DFT results

[DFT-PBE] Hf2Ag [I4/mmm], (001) surface, 11.8 Å film: work function = 3.85 eV